First-principles data

r2SCAN+rVV10 shifted to the HSE06 gap gives CsYZnTe3 (Cmcm) a calculated absorption onset relative to the band gap of 0.17 eV, a direct absorption onset at α = 10 μm⁻¹ of 2.86 eV, a direct optical absorption coefficient α at λ = 589 nm of 0.00 per μm and an ideal solar cell efficiency η (thickness L = 0.5 μm, direct absorption) of 14.5 %. DFT-r2SCAN gives ZrZnGa (P63/mmc) (remark: metallic, and in good metals electrons carry most of the heat) a K/G of 1.43, a speed of sound (longitudinal) of 5.64 km s⁻¹, a transverse elastic wave velocity vt of 3.39 km s⁻¹, an average sound speed v_avg of 3.75 km s⁻¹, a T_Debye of 434 K and a minimum lattice thermal conductivity of 1.0 W/(m·K). DFT-r2SCAN gives Zn7V3O12(SO4)(OH)3 (P63mc) an average Zn Bader charge of 1.43 e, an average V Bader charge of 2.29 e, an average H Bader charge of 0.59 e, an average S Bader charge of 4.07 e and an average O Bader charge of -1.20 e. DFT-r2SCAN predicts that Y7Ni2Zn (P4/mbm) has a volume of 25.7 Å^3/atom. DFT-r2SCAN gives La6C2O2N (C2/m) a product of resistivity and electron mean free path along the least favourable axis of 29.8 ×10⁻¹⁶ Ω m² and a transport spin polarisation of -7 %. r2SCAN+rVV10 shifted to the HSE06 gap gives Cs2LiGeBr5 (Cmc21) a na(589 nm) of 2.00, a refractive index n along [010] at λ = 589 nm of 1.96 and a refractive index nc at 589 nm of 1.93. DFT-r2SCAN gives Y2Pt3In5 (Cmc21) a volume of 21.5 Å^3/atom. DFT-r2SCAN gives PtAgZn2 (P4/mmm) an absorptive part of the interband relative permittivity at 3 eV of 11 and an absorptive part of the interband relative permittivity at 5 eV of 6.2. DFT-r2SCAN predicts that Ba2PtGaO6 (R-3m) has an abs(m_spin) on Pt (SOC) of 0.24 μB and a total spin moment (SOC included) of 0.73 μB per formula unit. DFT-r2SCAN gives La2Rh6Sb (C2/m) a per-atom electron population of the occupied Sb(5s) states of 1.4, a Sb 5s-band center vs. EF (occupied states) of -10.50 eV, a per-atom electron population of the occupied Sb(5p) states of 3.2 and a Sb 5p-band center vs. EF (occupied states) of -4.10 eV. DFT-r2SCAN gives Ca2B2O5 (P212121) a dE_g/dP of 52.2 meV/GPa, a calculated bandgap volume deformation potential αV of -4.71 eV, a calculated dE_g^dir/d ln V of -4.55 eV and a bulk modulus of elasticity of 90.3 GPa. DFT-r2SCAN predicts that Zr3Ni2IrZn3 (P-62m) has a lightness in the CIE L*a*b* color space of 78, an a* coordinate in CIELAB color space of -6, a yellowness (b*) of -2 and a chroma (C*ab) of 6.